{"compound": "aluminum", "space_group": "#225", "system": "(111) cleavage through a layer of interstitial C, 3.63 C per nm² or 1 per 4 primitive cells of the plane, neutral cell, cut between atomic planes 2.30 Å apart, with C on the relaxed surface after cleaving", "method": "DFT (r2SCAN)", "q_Bader(C) [e]": -2.90, "shortest C-Al interatomic distance [Å]": 1.844, "vertical position of C with respect to the outermost host atom (positive outward) [Å]": -0.20}
{"compound": "Hf0.5Zr0.5O2:Sr (Pca2₁, 9.38% cation-site substitution, 4.69% of O sites vacant for charge balance)", "system": "stress-free, one quasi-random Zr15Hf14Sr3O61 cell", "method": "DFT-LDA", "remark": "not checked against measurements", "bulk modulus (Voigt–Reuss–Hill average) [GPa]": 200, "shear modulus G (VRH) [GPa]": 81}
{"compound": "a-Al2O3/a-InGaZn4O7 stack", "system": "Zn atom (bonded to 3 O at 1.86 to 1.95 Å; 3.1 Å from the defect's centre; 1.6 Å into the amorphous InGaZn4O7 from the interface) at an O vacancy with 2 N in place of 2 O beside it (charge +3; spin moment 1 μB; 1.3 Å into the amorphous Al2O3 from the interface) in a stack", "method": "r2SCAN ΔSCF on HSE06 geometries", "remark": "atoms' shifts narrowly missed their lab check; one small model of the interface; the mean of any spin-split line; includes a wider rearrangement of the stack; atoms move off their sites", "ΔBE(Zn 2p) vs. the interior mean of defect-free amorphous InGaZn4O7 [eV]": 1.24}
{"compound": "the reaction HCl* → Cl* + H* on Co(0001)", "method": "r2SCAN+rVV10//rev-vdW-DF2", "remark": "not checked against measurements", "reaction energy for separately adsorbed reactants and products [eV]": -2.10}
{"compound": "anatase TiO2:B,F (1 B replacing Ti, 1 F replacing O, 8-formula-unit cell)", "system": "lowest arrangement found, stress-free, space group P1", "method": "r2SCAN+rVV10", "remark": "not checked against measurements", "smallest unit cell dimension [Å]": 3.776, "second-largest lattice parameter [Å]": 3.790, "longest lattice parameter [Å]": 9.421, "V per formula unit [Å3]": 33.69, "largest atomic shift from an ideal position [Å]": 1.13}
{"compound": "dried a-SiO2 with strained, exposed Si atoms and 1.4 free OH groups per nm²", "system": "Cl atom (in Cl3Zr; bonded to Zr; one of 3 alike) of reacted ZrCl4 (split into Cl3Zr (on O) and Cl (on Si)), coverage 0.69 per nm²", "method": "HSE06 ΔSCF on r2SCAN+rVV10 geometries", "remark": "not checked against measurements; one small patch, and a learned potential made the glass; the surface is metastable, as it has a lower form; other products may be lower", "Cl 2p3/2 core-level shift with respect to Zr-bound Cl in gaseous ZrCl4 [eV]": -0.77}
{"compound": "a-Al2O3/a-SiO2 stack", "system": "Al atom (bonded to 1 H at 1.62 Å, 3 O at 1.77 to 2.10 Å and 1 Si at 2.43 Å; bonded to the added H; 2.1 Å into the amorphous Al2O3 from the interface) at an O vacancy with added H (charge -1; 1.2 Å into the amorphous Al2O3 from the interface) in a stack", "method": "HSE06 ΔSCF", "remark": "atoms' shifts narrowly missed their lab check; one small model of the interface; atoms move off their sites; the frozen core made Al's shifts 12% off in test molecules", "ΔBE(Al 2p) vs. the interior mean of defect-free amorphous Al2O3 [eV]": -1.73}
{"compound": "slab model of the tetragonal HfO2 (101) surface (P42/nmc, free-standing, 5 cation layers)", "system": "indexed on a 3.6 × 3.6 × 5.2 Å cell, with 3 HCl taken up on each face per 45 Å² cell", "method": "PBEsol on r2SCAN+rVV10 geometries", "remark": "not checked against measurements", "parent-crystal ΔE vs. bulk monoclinic (P21/c) [meV per cation]": 134.8}
{"compound": "amorphous oxide with a metal composition of In:Ga:Zn = 2:2:1", "system": "In atom (bonded to 6 O; 3.39 Å from the defect) at interstitial H (charge -1; as H on metal; nearest metals In at 1.9 Å, In at 2.0 Å, Ga at 2.8 Å, Ga at 3.0 Å and In at 3.3 Å)", "method": "DFT (r2SCAN)", "remark": "not checked against measurements; a learned potential made the glass; usually not the lowest form at this charge; without the cell's charged background, about 0.2 eV higher per unit of positive charge; with the core hole its sign may differ", "initial-state ΔBE(In 1s) vs. the In mean in the defect-free film [eV]": 0.06, "initial-state In 1s core-level binding energy shift relative to the same atom in the defect-free structure [eV]": -0.09}
{"compound": "gas-phase dissociative electron attachment e⁻ + GeCl(NMe2) → GeCl + NMe2⁻", "method": "ωB97M-V//ωB97X-D3(BJ)", "remark": "not checked against measurements", "thermochemical threshold Eth(0 K) [eV]": 2.81}
{"compound": "adsorbed layer of C atoms on Ni(111)", "system": "0.85 nm² cell", "method": "rev-vdW-DF2", "remark": "the surface itself rearranges", "work function at an adsorbate density of 9.4 nm⁻² [eV]": 5.17, "Δq_Bader per adsorbate (mean, negative for electron gain) at 9.4 nm⁻² [e]": -0.76}
{"compound": "CO2 adsorbed on the (010) surface of ScSi with mixed Sc/Si termination (lattice parameters c < a < b)", "method": "detailed balance with unit sticking on optB88-vdW//rev-vdW-DF2", "remark": "the same calculation in rev-vdW-DF2 missed its lab check on binding energies; the program warned about an electronic state", "lg(k_des/s⁻¹) at T = 200 °C": -9.1, "lg(k_des/s⁻¹) at T = 300 °C": -4.6, "lg(k_des/s⁻¹) at T = 400 °C": -1.5}
{"compound": "amorphous InGaZnO4 cooled from the melt at 270 K/ps", "system": "O atom (bonded to 1 In and 3 Zn; 3.78 Å from the defect) at an O vacancy (charge 0; the missing O was bonded to 2 In and 2 Zn; nearest metals Zn at 1.5 Å, Zn at 1.9 Å, In at 1.9 Å, In at 2.4 Å and Ga at 3.5 Å)", "method": "HSE06 on r2SCAN geometries", "remark": "such values missed their lab check; a learned potential made the glass", "¹⁷O C_Q [MHz]": 2.62}
{"compound": "NH2/NH-terminated a-Si3N4 (4.3 NH2 nm⁻², 4.3 NH nm⁻²)", "system": "etch step (*N)3Si(NH2) + HF(g) → (*N)3SiF + NH3(g) (HF replacing NH2), at the Si that starts bonded to N at 1.72, N at 1.75, N at 1.77 and N at 1.77 Å, whose 1.72 Å bond breaks, 1.16 nm² cell", "method": "r2SCAN+rVV10", "remark": "not checked against measurements; its edge-sharing tetrahedra may be unusually reactive; one patch of a glass that a learned potential made; one site of one small amorphous model; the surface is metastable, as it has a lower form", "ΔE (separated reactants → separated products) [eV]": -1.06, "energy of the adsorbed products relative to the separated reactants [eV]": -1.45, "energy required to desorb the volatile reaction product [eV]": 0.39}
{"compound": "α-alumina", "space_group": "#167", "system": "interstitial Rh, charge -1", "method": "DFT (r2SCAN)", "remark": "such values missed their lab check", "initial-state O 1s core-level binding energy shift relative to the pristine crystal for an atom 2.9 Å from the defect center [eV]": -0.83, "O 1s XPS BE shift vs. pristine bulk in the initial-state approximation (single atom 3.0 Å from the defect centre, 4th highest in value of 4 environments at this distance) [eV]": -0.88, "O 1s BE shift vs. the defect-free crystal in the initial-state approximation (single atom 3.0 Å from the defect centre, 3rd highest in value of 4 environments at this distance) [eV]": -0.41, "initial-state O 1s core-level binding energy shift relative to the pristine crystal for an atom 3.0 Å from the defect center (2nd highest value among 4 inequivalent site types at that distance) [eV]": -0.24, "initial-state O 1s core-level binding-energy shift relative to the perfect crystal (single atom 3.0 Å from the defect center, highest value among 4 inequivalent sites at that distance) [eV]": 0.01, "initial-state O 1s core-level binding energy shift relative to the pristine crystal for an atom 5.1 Å from the defect center [eV]": -0.77}
{"compound": "amorphous oxide with a metal composition of In:Ga:Zn = 1:3:2", "system": "O atom (bonded to 2 Ga and 1 Zn; 3.71 Å from the defect) at an O vacancy holding one H (charge -1; as H on metal; the missing O was bonded to 1 In and 2 Ga; nearest metals Ga at 1.8 Å, Ga at 2.0 Å, Ga at 2.8 Å, In at 3.0 Å and Zn at 3.3 Å)", "method": "HSE06 on r2SCAN geometries", "remark": "such values missed their lab check; a learned potential made the glass; metals trap two of the electrons, and in HSE06 such forms are almost never as stable as charge +1; includes a lasting rearrangement of the glass", "¹⁷O C_Q [MHz]": 5.34}
{"compound": "aqueous half-reaction [Cu(C2H8N2)(H2O)3]²⁺ + e⁻ ⇌ [Cu(C2H8N2)(H2O)]⁺ + 2 H2O", "system": "ligand, in any protonation state: ethylenediamine", "method": "ωB97M-V/C-PCM//B3LYP-D4 with no outer waters and a literature proton hydration energy", "remark": "the same calculation in ωB97M-V/SMD missed its lab check", "standard reduction potential E° versus the standard hydrogen electrode [V]": 0.52}
{"compound": "AlCp adsorbed on Al-terminated Al3Ti(110)", "method": "rev-vdW-DF2", "change in zero-point vibrational energy (ZPVE) upon adsorption [eV]": 0.03, "Bader charge on the adsorbate (net) [e]": 0.03, "work function shift on adsorption at 1 adsorbate per 1.4 nm² [eV]": -0.48, "highest harmonic wavenumber of the adsorbate [cm^-1]": 3150}
{"compound": "the gas-phase reaction BCl2Br → BCl2 + Br", "method": "r2SCAN-D4//PBE0-D3(BJ)", "remark": "not checked against measurements", "DH_298 (bond dissociation enthalpy) [kJ/mol]": 403.3}
{"compound": "copper", "space_group": "#225", "system": "substrate-free layer, 0.54 nm thick, parallel to the (100) plane, 3 atomic layers, 300 K, current along [011]", "method": "PBEsol on rescaled r2SCAN geometries", "remark": "not checked against measurements", "Sharvin conductance per unit width [G₀/nm]": 8.98, "ballistic conductance normalised to cross-sectional area [×10¹⁵ S/m²]": 1.30, "Sharvin conductance per unit area relative to the bulk value": 1.10, "σ/σ_bulk in the constant relaxation time approximation with τ = τ_bulk": 1.04}
{"compound": "gallium nitride", "space_group": "#186", "system": "periodically ordered alloy containing 1 Al_Ga per 4 Ga lattice sites, wurtzite structure, neutral Ga3AlN4 cell of symmetry P3m1, Al fills whole (0001) planes, in shear on (10-10) along [-12-10], other stresses relaxed", "method": "DFT (r2SCAN)", "remark": "not checked against measurements; earlier instabilities weren't tested", "ideal shear strength τ_max (first peak of true stress vs. strain) [GPa]": 20.7, "γ_eng at τ_peak [%]": 28, "change in ideal shear strength relative to the pure host [%]": 0.0}
{"compound": "V_O in amorphous In-Ga-Zn-O (In:Ga:Zn = 5:1:6 at. ratio)", "system": "162-atom sample no. 7", "method": "hybrid DFT (HSE06)", "remark": "a learned potential made the glass; not checked against measurements; the highest saddle's energy is only estimated; corrected for the glass's own relaxation", "migration energy for long-range transport measured from the global-minimum site, charge state +2 [eV]": 1.29}
{"compound": "HfO2:La (Pca2₁, 6.25% cation-site substitution, 1.56% of O sites vacant for charge balance)", "system": "(001) film at -2% biaxial strain, one quasi-random Hf30La2O63 cell, single domain, axis 1 the long one and 3 along the polarization as counted from fluorite", "method": "DFT (r2SCAN)", "remark": "not checked against measurements", "piezoelectric strain coefficient d33,f of a clamped thin film, normal to the film plane [pm/V]": -1.86}
{"compound": "amorphous In-Ga-Zn oxide (In:Ga:Zn = 2:1:1)", "system": "Ga atom (bonded to 4 O; 2.41 Å from the defect) at interstitial H (charge +1; as a hydroxyl; nearest metals Ga at 2.4 Å, In at 2.5 Å, Zn at 2.6 Å, In at 2.6 Å and Zn at 3.0 Å)", "method": "DFT (r2SCAN)", "remark": "not checked against measurements; a learned potential made the glass; without the cell's charged background, about 0.2 eV higher per unit of positive charge; with the core hole its sign may differ", "initial-state ΔBE(Ga 1s) vs. the Ga mean in the defect-free film [eV]": -0.11, "initial-state Ga 1s core-level binding energy shift relative to the same atom in the defect-free structure [eV]": 0.04}